Calculated properties

## wurtzite gallium mononitride in P63mc, No. 186, Ga-site vacancy adjacent to S on the N site (V_Ga–S_N), charge +1, spin 3/2, about C3v symmetry, nucleus: N with 3 Ga at 1.93 to 1.94 Å, with the most spin, mean of 3 alike
HSE06 results
remark: the ground state is unsure
isotropic part of the nitrogen-14 hyperfine tensor: 12.2 MHz
axial part b of the ¹⁴N hyperfine interaction (A∥ = a_iso + 2b): 13.0 MHz
¹⁴N nuclear quadrupole coupling constant: 4.24 MHz
asymmetry parameter η: 0.02
Voronoi atomic spin population ρ: 0.854 electrons
s-projected spin magnetization within the atom's PAW sphere: 0.024 electrons

## wurtzite aluminium nitride, Zn on the Al site adjacent to Ti on the Al site (Zn_Al–Ti_Al), charge -1, spin 1/2, about Cs symmetry, nucleus: N with 3 Al at 1.87 Å and 1 Ti at 2.10 Å, 2.1 Å from the atom with the most spin
r²SCAN on HSE06 geometries results
remark: in a test radical the isotropic part was over 25% off the all-electron value
isotropic part of the nitrogen-14 hyperfine tensor: -1.49 MHz
axial part b of the ¹⁴N hyperfine interaction (A∥ = a_iso + 2b): 1.15 MHz

## hexagonal boron nitride, N antisite on the B site adjacent to a B antisite on the N site (N_B–B_N), at the measured lattice, charge -1, spin 1/2, about C1 symmetry, nucleus: N with 2 B at 1.38 to 1.45 Å and 1 N at 1.42 Å, part of the defect, 2.61 Å from the atom with the most spin
DD-PBE0 on HSE06 geometries results
remark: this charge is never the stable one
isotropic part of the nitrogen-14 hyperfine tensor: 0.20 MHz
axial part b of the ¹⁴N hyperfine interaction (A∥ = a_iso + 2b): 2.27 MHz
¹⁴N nuclear quadrupole coupling constant: 5.52 MHz
Voronoi atomic spin population ρ: 0.041 electrons

## sinoite (disilicon dinitride oxide), vanadium on the Si site, charge -2, spin 3/2, about C1 symmetry, nucleus: N with 2 Si at 1.65 Å and 1 V at 2.05 Å, 2.05 Å from the atom with the most spin
DD-PBE0 on HSE06 geometries results
isotropic part of the nitrogen-14 hyperfine tensor: -3.16 MHz
axial part b of the ¹⁴N hyperfine interaction (A∥ = a_iso + 2b): 0.28 MHz
¹⁴N nuclear quadrupole coupling constant: 1.32 MHz
Voronoi atomic spin population ρ: 0.056 electrons